At the revPBE level, In2Zn2O5 in P63/mmc shows an average electron effective mass of 0.15 m_e.
At the non-SCC DFTB (tight binding) level, α-quartz SiO2 (-0.75% biaxial strain in the (0001) plane) shows a strain energy of 0.332 meV/atom and an average of the two in-plane principal stresses (tension taken as positive) of -0.591 GPa.
At the r2SCAN+D3(BJ)-ATM level, WS2 in P63/mmc (+3% biaxial strain in the (0001) plane) shows a static k value of 11.2.
According to WC, ordered InTe0.5S0.5 in P21/m (remark: doubtful: it includes the strain energy of another functional's geometry) has a ΔE relative to the Fmmm configuration of -13.54 meV/atom.
At the SCAN level, ordered CdS0.5Se0.5 in P-4m2 (P-4m2 order with 67% unlike pairs) shows a calculated E_gap of 1.12 eV.
At the PBEsol level, NiAlLa2O6 in P4/mmm (+1% biaxial strain in the (001) plane) shows a strain energy of 2.616 meV/atom and an average of the two in-plane principal stresses (tension taken as positive) of 4.097 GPa.
At the HSE06@PBE level, Sn2PtS5Se in Cm shows a calculated E_gap of 1.41 eV.
At the PBE level, hexagonal CrSi2 shows a lattice parameter a of 4.413 Å, a unit-cell edge length c of 6.372 Å, a ρ of 5.014 g cm⁻³ and an average nearest-neighbour interatomic distance of 2.476 Å. Measurements on it find a = 4.431, c = 6.364 Å (single crystal, XRD) and a density of 5 g/cm³ (C40, pycnometry).
At the PBE+D3(BJ) level, Mo2SSe3 in P3m1 (+1.2% uniaxial strain along [0001]) shows an average electron effective mass of 0.66 m_e.
According to PBEsol, MgPd2Ti in P4/mmm has a volume of 15.7 Å3/atom.
At the rev-vdW-DF2 level, MgSnO2 in Imma (+3% biaxial strain in the (001) plane) shows a strain energy of 16.31 meV/atom and an average of the two in-plane principal stresses (tension taken as positive) of 5.220 GPa.
According to PBE, Pd2CoNb3Ge3 in Amm2 has a volume of 15.5 Å3/atom.
According to PBEsol, Sn2GeAl5 in P3m1 has a density of states within about 0.2 eV of the Fermi energy of 0.464 states/eV per atom.
At the PBEsol level, Na2PtH6 in Fm-3m (+3% biaxial strain in the (001) plane, other dimensions held) shows a lowest optical phonon frequency at Γ (imaginary shown as negative) of 117.8 cm^-1, an average high-frequency dielectric constant of 3.306, a zero-frequency electronic refractive index (directional average) of 1.818 and a double refraction (ne − no) of 0.000.
According to SevenNet-0 (machine-learned potential), Ba2SbTaO6 in P4/mmm has a K0 of 115 GPa.
At the PBE level, TiCe3O8 in P4/mmm shows a harmonic average of the effective mass of holes over crystal directions of 1.083 m_e.
According to r²SCAN, HgAgPS3 in Cc has an average electron effective mass of 0.54 m_e.
According to MACE-MPA-0 (machine-learned potential), VZr2HfN4 in P4mm (+1% biaxial strain in the (001) plane) has a strain energy of 3.354 meV/atom and an average of the two in-plane principal stresses (tension taken as positive) of 4.604 GPa.
According to PBEsol, TiZrSr2O6 in P4/mmm (at 3 GPa) has a lattice parameter a of 5.633 Å, a unit-cell edge length c of 4.018 Å, a ρ of 5.343 g cm⁻³, an average nearest-neighbour interatomic distance of 2.130 Å and a mean bond length between the Zr site and its 6 nearest neighbours of 2.040 Å.
According to LDA, Mo3Se4Te2 in P-3m1 has a calculated E_gap of 0.00 eV.
At the r²SCAN level, LaBrCl2 in Pm shows a calculated E_gap of 4.19 eV.
At the PW91 level, ordered Mg0.5Zn0.5O in C2 shows a volume of 12.3 Å3/atom.
According to PBEsol, LaYAl2O6 in R32 (-3% biaxial strain in the (10-10) plane) (remark: doubtful: the cells may differ in a second way, such as a distortion that only some of them made, so their differences needn't come from the stated change) has a harmonic average of the effective mass of holes over crystal directions of 0.946 m_e and a strain energy of 24.83 meV/atom.
According to PBEsol, PbSi5 in P3m1 (-1.2% uniaxial strain along [0001]) has a volume of 22.6 Å3/atom.